Simulation summary

DFT-r2SCAN run on Ga₂GeS (I-42d, tetragonal) finished: static dielectric constant = 15.3
r2SCAN+U and HSE06 run on Ag2FeF5 (Immm) finished: static dielectric constant = 8.4
DFT-r2SCAN run on AgBS2 (I-42d) finished: static dielectric constant = 9.4
r2SCAN+U and HSE06 run on Tl₂Nb₆VCl₁₈ (R-3, rhombohedral) finished: static dielectric constant = 12.1
r2SCAN+U and HSE06 run on Mg3Fe3(PO4)4 (P1) finished: static dielectric constant = 5.9
r2SCAN and r2SCAN+rVV10 run on BaErCuSe₃ (Cmcm, orthorhombic) finished: static dielectric constant = 14.3
r2SCAN+U and PBEsol+U run on CoPt3O6 (Cmmm) finished: static dielectric constant = 17.1
DFT-r2SCAN run on NaLi₂AsO₄ (Pmn2₁, orthorhombic) finished: static dielectric constant = 5.8
DFT-r2SCAN run on CaF2 (P42/mnm) finished: static dielectric constant = 6.3 [experiment: CaF2 (Fm-3m): static permittivity = 6.92 (single crystal, at about 100 Hz)]
DFT-r2SCAN run on La₂SeSF₂ (P4mm, tetragonal) finished: static dielectric constant = 17.8
DFT-r2SCAN run on Ti₂Ru₃As₂ (R3m, rhombohedral) finished: static dielectric constant = 52.3
r2SCAN and r2SCAN+rVV10 run on ordered SnSe₀.₅S₀.₅ (Pmc2₁, orthorhombic) finished: static dielectric constant = 30.0
DFT-r2SCAN run on La2SiO5 (P21/c) finished: static dielectric constant = 14.6
DFT-r2SCAN run on cesium dithionate (P6₃mc, hexagonal) finished: static dielectric constant = 5.5
r2SCAN and r2SCAN+rVV10 run on BaP₃ (C2/m, monoclinic) finished: static dielectric constant = 14.0
r2SCAN+U and HSE06 run on CaFeSbO₅ (C2/c, monoclinic) finished: static dielectric constant = 13.1
r2SCAN and r2SCAN+rVV10 run on C18H6Mg3O12 (R-3) finished: static dielectric constant = 5.3
r2SCAN and r2SCAN+rVV10 run on SrLa₂Te₄ (I-42d, tetragonal) finished: static dielectric constant = 19.2
r2SCAN+U and HSE06 run on CaTiF₅ (C2/c, monoclinic) finished: static dielectric constant = 6.6
r2SCAN and r2SCAN+rVV10 run on ZnGaAlTe4 (I-4) finished: static dielectric constant = 10.7
DFT-r2SCAN run on Na₃SrB₅O₁₀ (P-1, triclinic) finished: static dielectric constant = 7.3
r2SCAN and r2SCAN+rVV10 run on silicon diselenide (P2₁/c, monoclinic) finished: static dielectric constant = 6.3
DFT-r2SCAN run on molybdenum dinitride (P-6m2, hexagonal) finished: static dielectric constant = 14.9
r2SCAN+U and HSE06 run on MnGe(BO₃)₂ (R-3, rhombohedral) finished: static dielectric constant = 9.4